Crystal & Case & Theory & Remark & Result \\
\hline
reaction Ru(dmbd)* → Ru(CH3C(CH2)C(CH2)CH2)* + H* on Ru/Si-terminated CsCl-type RuSi(110) & dmbd: 2,3-dimethylbutadiene & r2SCAN+rVV10//rev-vdW-DF2 & this method puts whole depositions too far uphill & reaction energy (each species adsorbed separately) 0.43 eV \\
dried amorphous SiO$_2$ substrate with exposed, strained silicon sites and 1.4 × 10¹⁴ free OH groups per cm² & surface Si atom (bonded to H and 3 O; 1.4 Å below the adsorbate-free surface's top heavy atom) beside reacted SiH2I2 (split into HI2Si (on O) and H (on Si)), at a coverage of 0.69/nm² & r2SCAN on r2SCAN+rVV10 geometries & one small patch, and a learned potential made the glass; the surface is metastable, as it has a lower form; other products may be lower & Bader charge of Si (ground state) 3.10 e; Bader charge of Si (with the core hole, counting its charge) 3.06 e \\